Simulation summary

| Compound | Space group | Case | Method | Remark | Result |
|---|---|---|---|---|---|
| HfO2 | Pca21 | Ta on Hf's site, charge -1, spin 1, about C1 symmetry, nucleus: Ta with 7 O at 2.12 to 2.31 Å, part of the defect and with the most spin | DD-PBE0 on HSE06 geometries | transition-metal guests' couplings missed their lab check; the electron may be partly the host's own; the orbital term is left out, and may be large; the isotropic part lacks core polarization | tantalum-181 axial hyperfine constant (A∥ − a)/2 16.1 MHz |
| Ru(acac)2(CO)2* ⟶ Ru(CH3C(O)CHC(CH2)O)(acac)(CO)2* + H* over Ru(0001) at a precoverage of 5.0 O nm⁻² | - | 1.59 nm² cell, acac: acetylacetonate | harmonic transition-state theory on r2SCAN+rVV10//rev-vdW-DF2 | the same calculation in rev-vdW-DF2 missed its lab check on clean surfaces' barriers; any barrier to entering the layer is left out; may be too fast, as any rise to the separated fragments isn't counted | log10(reaction probability per collision from the gas) at 300 °C, site blocking by the layer ignored 0.0 |
| the gas-phase insertion Ta(CH3)3Cl2 + GeH2 → Ta(GeH2CH3)(CH3)2Cl2 | - | - | transition-state theory with Eckart tunneling on ωB97M-V//ωB97X-D3(BJ) | this method missed its lab check on rates; part of the path wasn't followed, so the barrier may be higher; overstated, as the saddle lies below the reactants; may be far slower at low pressure | log10(k_∞/cm³ molecule⁻¹ s⁻¹) at 100 °C -12.8; log10(k_∞/cm³ molecule⁻¹ s⁻¹) at 200 °C -13.0; log10(k_∞/cm³ molecule⁻¹ s⁻¹) at 300 °C -13.1; log10(k_∞/cm³ molecule⁻¹ s⁻¹) at 400 °C -13.1 |
| a-SiO2 (4.1 OH/nm²) | - | C atom (in a molecule with no bond to the surface; bonded to H and 2 C; one of 5 alike) of intact adsorbed SiPh(OMe)3, 0.69 nm⁻² coverage | PBEsol ΔSCF on r2SCAN+rVV10 geometries | not checked against measurements; one small patch, and a learned potential made the glass; the surface is metastable, as it has a lower form | core-level C 1s binding-energy shift (relative to C bonded to H and 2 C in gaseous SiPh(OMe)3, a mean over 5 such atoms) -0.58 eV |
| 4H-silicon carbide | - | Ca-for-C substitution, 4H polytype, off-center Ca on the hexagonal C site, charge state +2, free-carrier scattering neglected, defect concentration 1×10²⁰ cm⁻³, directionally averaged | HSE06 (partly with r2SCAN force constants) + T-matrix and Boltzmann transport | the same calculation in r2SCAN missed its lab check on dopants that give free carriers; the defect's scattering is probably a little low; may not be converged in the phonon mesh; rough, as its electronic state depends on the k-points | relative decrease in lattice thermal conductivity κ_L at 300 K 69 %; extra thermal resistivity at T = 300 K 4.6 m K/kW |
| H monomer on Au(111) | - | - | RPBE | the same calculation in r2SCAN+rVV10 missed its lab check on barriers | lowest hopping diffusion barrier 0.036 eV |
| clean monoclinic ZrO2(001) surface | - | etch step *ZrCl3 + *O + HCl(g) → *ZrCl3-Cl + *O-H (HCl splitting its H-Cl bond; once the site has reacted with 3 HCl), 1.07 nm² surface cell | RPBE//r2SCAN+rVV10 | not checked against measurements; the surface is metastable, as it has a lower form | reactant adsorption energy (negative if bound) 0.09 eV |
| α-alumina | - | complex of an Al vacancy and a Ga-for-Al substitution, charge -2, spin 1/2, about C1 symmetry, nucleus: Al with 6 O at 1.83 to 1.96 Å, 1.86 Å from the atom with the most spin | HSE06 | the isotropic part lacks core polarization | isotropic component of the aluminum-27 hyperfine interaction -25.3 MHz; b(²⁷Al) = (A_∥ − A_iso)/2 1.29 MHz |
| amorphous InZnO_x (In/Zn = 1/1) | - | In atom (bonded to 6 O; 3.67 Å from the defect) at an O vacancy (charge +2; the missing O was bonded to 2 In and 2 Zn; nearest metals Zn at 2.1 Å, In at 2.3 Å, Zn at 2.5 Å, In at 3.0 Å and In at 3.6 Å) | r2SCAN | not checked against measurements; a learned potential made the glass; includes a lasting rearrangement of the glass; without the cell's charged background, about 0.2 eV higher per unit of positive charge; with the core hole its sign may differ | initial-state In 1s core-level binding energy shift relative to the In average in the defect-free film 0.28 eV; In 1s binding energy shift without final-state effects, relative to the same atom in the absence of the defect -0.22 eV |
| adatom-reconstructed clean Ge(111)-2×2 | - | reaction SbCl3(g) → SbCl2* + Cl* (dissociative adsorption; SbCl2 goes to the Ge rest atom and Cl to the Ge adatom) at an adatom and the nearest rest atom (bare Ge and bare Ge), 1.66 nm² surface cell | r2SCAN+rVV10 | - | ΔE_ZPE of adsorption, prior to reaction 0.00 eV; ZPE(product) − ZPE(separated reactants) 0.03 eV |
| monoclinic gallium oxide | - | P-for-O substitution, O site in a shell of 3 Ga, mean radius 1.91 Å, charge states +1 and 0 with net moments of 0 μB and 1 μB respectively, the +1 state being metastable | HISS | a lower electronic state was found; one charge is never the lowest (negative U); such values missed their lab check | Franck–Condon shift d_FC in charge state +1, from the geometry of charge state 0 2.56 eV |
| amorphous InGaO_x (In/Ga = 2/1) | - | O atom (bonded to 1 In and 2 Ga; 2.93 Å from the defect) at an O vacancy with one H 4.4 Å away (charge +1; as H on metal; the missing O was bonded to 1 In and 2 Ga; the metals nearest to the vacant site are Ga at 2.1 Å, Ga at 2.5 Å, In at 2.7 Å, In at 3.1 Å and Ga at 3.2 Å) | HSE06 on r2SCAN geometries | such values missed their lab check; a learned potential made the glass | nuclear quadrupole coupling constant C_Q of ¹⁷O 7.10 MHz |